Simulation summary

Crystal; Symmetry; Functional; Result
Sr₇CaMn₃Ti₅O₂₄; Cm, No. 8; r2SCAN+U; "field gradient Vzz (Ca) 0.92 ×10²¹ V/m²; field gradient's asymmetry (Ca) 0.49; quadrupole coupling size (Ca) 0.904 MHz; highest NQR line (Ca) 0.189 MHz"
Ta2FeCoIr2Zn2; P-4m2; DFT-r2SCAN; "field gradient Vzz (Co) -0.79 ×10²¹ V/m²; field gradient's asymmetry (Co) 0.72; quadrupole coupling size (Co) 8.03 MHz; highest NQR line (Co) 1.62 MHz; field gradient Vzz (Zn) 0.36 ×10²¹ V/m²; field gradient's asymmetry (Zn) 0.43"
K₂AgAsO₄; I4̄, No. 82; DFT-r2SCAN; "field gradient Vzz (O) 12.3 ×10²¹ V/m²; field gradient's asymmetry (O) 0.12; quadrupole coupling size (O) 7.62 MHz; highest NQR line (O) 2.28 MHz"
TlCuSc₂S₄; Cmcm, No. 63; DFT-r2SCAN; "field gradient Vzz (Tl) 7.21 ×10²¹ V/m²; field gradient's asymmetry (Tl) 0.55; field gradient Vzz (Cu) -2.43 ×10²¹ V/m²; field gradient's asymmetry (Cu) 0.74; quadrupole coupling size (Cu) 12.9 MHz; highest NQR line (Cu) 7.01 MHz"